Calculated properties

compound, case, functional, remark, E_seg (relative to bulk Si0.5Ge0.5) [eV], impurity segregation energy at the interface with respect to the C49-TiSi2 bulk [eV], "dopant partitioning energy, C49-TiSi2 relative to Si0.5Ge0.5 [eV]"
As substituting for Ge or Si at the C49-TiSi2(010)/Si0.5Ge0.5(001) interface, areal density 1.62 × 10¹⁴ cm⁻², HSE, the reference site may not be converged; an idealized interface; the same calculation in r2SCAN failed its lab check, -1.57, -1.36, -0.21